Simulation summary

Compound & Symmetry & Functional & Result \\
\hline
Pr$_{3}$Si$_{2}$O$_{7}$Cl$_{3}$ & P2$_{1}$, No. 4 & r2SCAN & one-dimensional r.m.s. amplitude of vibration of praseodymium atoms at 298 K 0.076 Å; one-dimensional r.m.s. amplitude of vibration of silicon atoms at 298 K 0.068 Å; one-dimensional r.m.s. amplitude of vibration of oxygen atoms at 298 K 0.090 Å; one-dimensional r.m.s. amplitude of vibration of chlorine atoms at 298 K 0.104 Å \\
Rb$_{3}$MnO$_{3}$ & P2$_{1}$/c, No. 14 & r²SCAN+U & one-dimensional r.m.s. amplitude of vibration of rubidium atoms at 298 K 0.132 Å; one-dimensional r.m.s. amplitude of vibration of manganese atoms at 298 K 0.098 Å; one-dimensional r.m.s. amplitude of vibration of oxygen atoms at 298 K 0.123 Å \\
Ba$_{4}$Ir$_{3}$O$_{10}$ & Cmce, No. 64 & r2SCAN & one-dimensional r.m.s. amplitude of vibration of barium atoms at 298 K 0.087 Å; one-dimensional r.m.s. amplitude of vibration of iridium atoms at 298 K 0.061 Å; one-dimensional r.m.s. amplitude of vibration of oxygen atoms at 298 K 0.102 Å \\
Ca2BiCrO6 & Cmc21 & r²SCAN+U & one-dimensional r.m.s. amplitude of vibration of calcium atoms at 298 K 0.097 Å; one-dimensional r.m.s. amplitude of vibration of bismuth atoms at 298 K 0.082 Å; one-dimensional r.m.s. amplitude of vibration of chromium atoms at 298 K 0.082 Å; one-dimensional r.m.s. amplitude of vibration of oxygen atoms at 298 K 0.103 Å \\
Lu2Si2O7 & C2/m & r2SCAN & one-dimensional r.m.s. amplitude of vibration of lutetium atoms at 298 K 0.065 Å; one-dimensional r.m.s. amplitude of vibration of silicon atoms at 298 K 0.063 Å; one-dimensional r.m.s. amplitude of vibration of oxygen atoms at 298 K 0.087 Å \\
EuIr2P2 & P3221 & r2SCAN & one-dimensional r.m.s. amplitude of vibration of europium atoms at 298 K 0.084 Å; one-dimensional r.m.s. amplitude of vibration of iridium atoms at 298 K 0.066 Å; one-dimensional r.m.s. amplitude of vibration of phosphorus atoms at 298 K 0.070 Å \\
Mg3Cr2Si3O12 & Ia-3d & r²SCAN+U & one-dimensional r.m.s. amplitude of vibration of magnesium atoms at 298 K 0.104 Å; one-dimensional r.m.s. amplitude of vibration of chromium atoms at 298 K 0.057 Å; one-dimensional r.m.s. amplitude of vibration of silicon atoms at 298 K 0.060 Å; one-dimensional r.m.s. amplitude of vibration of oxygen atoms at 298 K 0.077 Å \\
TaNi$_{3}$ & Pmmn, No. 59 & r2SCAN & one-dimensional r.m.s. amplitude of vibration of tantalum atoms at 298 K 0.059 Å; one-dimensional r.m.s. amplitude of vibration of nickel atoms at 298 K 0.066 Å \\
Ba$_{4}$AlSbO$_{8}$ & Cmmm, No. 65 & r2SCAN & one-dimensional r.m.s. amplitude of vibration of barium atoms at 298 K 0.078 Å; one-dimensional r.m.s. amplitude of vibration of aluminum atoms at 298 K 0.078 Å; one-dimensional r.m.s. amplitude of vibration of antimony atoms at 298 K 0.058 Å; one-dimensional r.m.s. amplitude of vibration of oxygen atoms at 298 K 0.085 Å \\
AgMgF$_{3}$ & Pnma, No. 62 & r2SCAN & one-dimensional r.m.s. amplitude of vibration of silver atoms at 298 K 0.119 Å; one-dimensional r.m.s. amplitude of vibration of magnesium atoms at 298 K 0.081 Å; one-dimensional r.m.s. amplitude of vibration of fluorine atoms at 298 K 0.123 Å \\
AuBe5-type ZrNi$_{5}$ & - & r2SCAN & one-dimensional r.m.s. amplitude of vibration of zirconium atoms at 298 K 0.066 Å; one-dimensional r.m.s. amplitude of vibration of nickel atoms at 298 K 0.077 Å \\
Ba$_{3}$Hf$_{2}$TiO$_{9}$ & P-3m1, No. 164 & r2SCAN & one-dimensional r.m.s. amplitude of vibration of barium atoms at 298 K 0.075 Å; one-dimensional r.m.s. amplitude of vibration of hafnium atoms at 298 K 0.053 Å; one-dimensional r.m.s. amplitude of vibration of titanium atoms at 298 K 0.063 Å; one-dimensional r.m.s. amplitude of vibration of oxygen atoms at 298 K 0.082 Å \\
CaNiAl$_{9}$ & P6$_{3}$/mmc, No. 194 & r2SCAN & one-dimensional r.m.s. amplitude of vibration of calcium atoms at 298 K 0.140 Å; one-dimensional r.m.s. amplitude of vibration of nickel atoms at 298 K 0.080 Å; one-dimensional r.m.s. amplitude of vibration of aluminum atoms at 298 K 0.093 Å \\
NaHgPO$_{4}$ & Cmcm, No. 63 & r2SCAN & one-dimensional r.m.s. amplitude of vibration of sodium atoms at 298 K 0.113 Å; one-dimensional r.m.s. amplitude of vibration of mercury atoms at 298 K 0.107 Å; one-dimensional r.m.s. amplitude of vibration of phosphorus atoms at 298 K 0.081 Å; one-dimensional r.m.s. amplitude of vibration of oxygen atoms at 298 K 0.111 Å \\
Cu2O3 & Ia-3 & r2SCAN & one-dimensional r.m.s. amplitude of vibration of copper atoms at 298 K 0.071 Å; one-dimensional r.m.s. amplitude of vibration of oxygen atoms at 298 K 0.083 Å \\
huntite-type ErAl$_{3}$(BO$_{3}$)$_{4}$ & - & r2SCAN & one-dimensional r.m.s. amplitude of vibration of erbium atoms at 298 K 0.071 Å; one-dimensional r.m.s. amplitude of vibration of aluminum atoms at 298 K 0.058 Å; one-dimensional r.m.s. amplitude of vibration of boron atoms at 298 K 0.063 Å; one-dimensional r.m.s. amplitude of vibration of oxygen atoms at 298 K 0.071 Å \\